F_ad on the (0001) face of Ru, 3 F* per cell, areal density 5.2 nm⁻², weakest-binding F at its minimum-energy site, other F* staying adsorbed
functional: rev-vdW-DF2
largest displacement of a host atom (in the cell, from all its F atoms together): 0.02 Å
strain energy of the host lattice (in the cell, from all its F atoms together): 0.04 eV

atomic N on the Mo/Si-terminated tetragonal MoSi2(110) surface, the most weakly bound atom of an adsorbed layer of 5.6 N atoms/nm² (3 per cell), with the others left on the surface, most stable site
functional: rev-vdW-DF2
largest displacement of a host atom (in the cell, from all its N atoms together): 1.04 Å
strain energy of the host lattice (in the cell, from all its N atoms together): 1.65 eV

transition state for diffusion of F into the N-terminated ε-TaN(10-11) surface, adsorbed F at 4.8 nm⁻² (4/cell), least-bound atom only, rest left on the surface, connecting its best site in the top 2.15 Å with its best site 2.15–4.3 Å into the slab
functional: rev-vdW-DF2
remark: the saddle leads to a state with a displaced host atom
largest displacement of a host atom (in the cell, from all its F atoms together): 1.48 Å
strain energy of the host lattice (in the cell, from all its F atoms together): 3.12 eV

Ti(0001) with subsurface interstitial H, 1.9 hydrogen atoms per nm², in the most stable of the sites lying up to 2.15 Å under the surface
functional: rev-vdW-DF2
remark: magnetic, but relaxed without spin
largest displacement of a host atom: 0.08 Å
strain energy of the host lattice: 0.06 eV

N_ad on the (100) face of Cu, 3 N* per cell, areal density 5.1 nm⁻², weakest-binding N at its minimum-energy site, other N* staying adsorbed
functional: rev-vdW-DF2
remark: metastable, as a structure with two adatoms bonded lies lower
largest displacement of a host atom (in the cell, from all its N atoms together): 0.35 Å
strain energy of the host lattice (in the cell, from all its N atoms together): 0.59 eV

subsurface H interstitial in Si-terminated C49-TiSi2(021), axes a < c < b, the most weakly bound atom of an adsorbed layer of 9.8 H atoms/nm² (8 per cell), with the others left on the surface, most stable site up to 2.37 Å deep
functional: rev-vdW-DF2
remark: the real surface would probably be partly covered by its own adatoms; metastable, as a structure with another adatom moved lies lower
largest displacement of a host atom (in the cell, from all its H atoms together): 0.42 Å
strain energy of the host lattice (in the cell, from all its H atoms together): 1.19 eV